Crystal; Symmetry; System; Method; Computed smallest direct gap [eV]
K2TaNbO6 (potassium tantalum niobium oxide); R3m; -; HSE06@PBE; 3.756
Si3GeSn2; I-4m2; under 1 GPa pressure; HSE06@PBE; 0.811